| crystal | case | functional | remark | result |
|---|---|---|---|---|
| the aqueous oxidation of the In-N bond of In(OH)2(H2O)-NH2 (a cluster model of InN) by Br2 | 3 further explicit waters, etchant at 1 mol/L, multistep oxidation | PBE0-D3(BJ)/SMD//B3LYP-D4 | this method missed its lab check; the change with temperature is unreliable; rough, as its top isn't a saddle; the metal has fewer neighbors than in many solids, so may react far more easily than its film; the metal may hold too few waters; ωB97M-V's barriers on metals are below measured ones | per-bond log10 TST rate (rate in s⁻¹) for 1 M etchant at T = 80 °C 1.2 |
| the aqueous cleavage of the Si-Si bond of Si(OH)3-SiH3 (a cluster model of silicon) by HF2⁻ | no further explicit waters, etchant at 1 mol/L, associative path | DLPNO-CCSD(T)/CBS//B3LYP-D4 plus ωB97M-V/SMD solvation | this method missed its lab check; the change with temperature is unreliable; B3LYP-D4 and ωB97M-V disagree, so the saddle may be misplaced; with so few waters the separated reactants lie too high, so the etchant seems too reactive | per-bond log10 TST rate (rate in s⁻¹) for 1 M etchant at T = 80 °C 6.8 |
| the aqueous cleavage of the Sn-O bond of Sn(OH)3-OSn(OH)3 (a cluster model of SnO2) by OH⁻ | 6 further explicit waters, etchant at 1 mol/L, hydrolysis | r2SCAN-D4/SMD//B3LYP-D4 | this method missed its lab check; the change with temperature is unreliable; rough, as its top isn't a saddle; the metal has fewer neighbors than in many solids, so may react far more easily than its film; the metal may hold too few waters; ωB97M-V's barriers on metals are below measured ones; forms with a further bridge, which can be much lower, were left out | per-bond log10 TST rate (rate in s⁻¹) for 1 M etchant at T = 80 °C 7.6 |
| aqueous hydrolysis of the silicon–nitrogen bond by H2O in silicon nitride modeled as the Si(NH2)2F-NHSiH3 cluster | pure water, 3 explicit water molecules added, via the associative pathway | LC-ωPBE-D3(BJ)/SMD//B3LYP-D4 | this method missed its lab check; the change with temperature is unreliable; ωB97M-V's Si-N barriers are far below those from measured etch rates | lg(k/s⁻¹) per bond from Eyring theory in pure H2O at 80 °C 2.5; lg(k/s⁻¹) per bond from Eyring theory in pure H2O at 160 °C 2.4 |